Crystal  Case  Functional  Remark  XPS chemical shift of Hf 4f7/2 from the substrate component [eV]
bare monoclinic HfO2(001)  surface Hf atom (bonded to 4 O, and to C of the adsorbate; 0.9 Å below the adsorbate-free surface's top heavy atom) beside intact adsorbed SiMe3(NHSiMe3), coverage 0.95 per nm²  PBEsol ΔSCF on r²SCAN+rVV10 geometries  its lab check passed, but had no case like this; the surface is metastable, as it has a lower form; at best metastable, as a reacted form is lower; a bond of the surface opens; less sure for a transition metal in a compound  0.24